Calculated properties

Within r2SCAN+rVV10, bismuth chromite (BiCrO₃) (No. 155) (remark: doubtful: it includes the strain energy of another functional's geometry) is found to have a ΔEf of -1.7 eV atom⁻¹.

Within MACE-MPA-0+D3(BJ) (machine-learned potential), a two-dimensional (2D) nanosheet of Hf₂Se₃S is found to have a ΔEf of -1.3 eV atom⁻¹.

SnSi₂S₃O₃ (No. 1) was studied in MACE-MPA-0 (machine-learned potential), where its ΔEf equals -1.4 eV atom⁻¹.

VHf₂C₃ (No. 10) was studied in PET-OMAD-S (machine-learned potential), where its ΔEf equals -0.8 eV atom⁻¹.

zinc tin nitride (ZnSnN₂) (No. 187) was studied in PET-OMat-S (machine-learned potential), where its ΔEf equals 0.2 eV atom⁻¹.

MoWS₂Te₂ (No. 8) was studied in rev-vdW-DF2, where its ΔEf equals -0.5 eV atom⁻¹.

A two-dimensional (2D) nanosheet of Mo₃SeS₅ (No. 8) (1 ML) was studied in PBE+D3(BJ), where its ΔEf equals -0.9 eV atom⁻¹.

Within PET-MAD-S 1.6+D3(BJ) (machine-learned potential), AlB3N2P2 (P21/m) is found to have a ΔEf of -0.4 eV atom⁻¹.

Sn8Se7S (Cm) was studied in DFT (r2SCAN) (remark: doubtful: it includes the strain energy of another functional's geometry), where its ΔEf equals -0.4 eV atom⁻¹.

Fe₂PCl (No. 99) was studied in PET-OMat-S (machine-learned potential) (remark: doubtful: it includes the strain energy of another functional's geometry), where its ΔEf equals -0.2 eV atom⁻¹.

RuCo2NiSi8 (Pmmm) was studied in DFT-PBEsol, where its ΔEf equals -0.5 eV atom⁻¹.

Within SevenNet-l3i5 (machine-learned potential), NiPtCo (No. 156) is found to have a ΔEf of 0.0 eV atom⁻¹.

Cu₅Co (No. 10) was studied in MACE-MPA-0 (machine-learned potential), where its ΔEf equals 0.1 eV atom⁻¹.

Sn₂GeSb₆S₃Te₉ (No. 8) was studied in rVV10, where its ΔEf equals -0.2 eV atom⁻¹.

A sheet of In2Ga2S3Te (Cm) (1 layer) was studied in PET-OMAD-S+D3(BJ) (machine-learned potential), where its ΔEf equals -0.4 eV atom⁻¹.

Within DFT (r2SCAN), GeSn₅N₈ (No. 6) (remark: doubtful: it includes the strain energy of another functional's geometry) is found to have a ΔEf of 0.2 eV atom⁻¹.

Within DFT-PBE, TlIn2SbS4 (I-42m) is found to have a ΔEf of -0.2 eV atom⁻¹.

GaAlIn₄Se₃S₃ (No. 8) was studied in PET-OMat-S+D3(BJ) (machine-learned potential), where its ΔEf equals -0.6 eV atom⁻¹.

Within DFT-PBEsol, Y₄As₂Se₃ (No. 187) is found to have a ΔEf of -1.4 eV atom⁻¹.

Sn₂TiSiO₈ (No. 12) was studied in DFT (r2SCAN) (remark: doubtful: it includes the strain energy of another functional's geometry), where its ΔEf equals -2.4 eV atom⁻¹.

Within AM05, thiospinel Ti₂CuS₄ is found to have a ΔEf of -1.3 eV atom⁻¹.

Fe3Ni2 (I4/mmm) was studied in DFT-PBEsol (remark: doubtful: it includes the strain energy of another functional's geometry), where its ΔEf equals 0.0 eV atom⁻¹.

Within DFT-PBEsol, ZnCd₂HgO₄ (No. 156) is found to have a ΔEf of -0.9 eV atom⁻¹.

InSn2 (P21) was studied in DFT-PBE, where its ΔEf equals 0.0 eV atom⁻¹.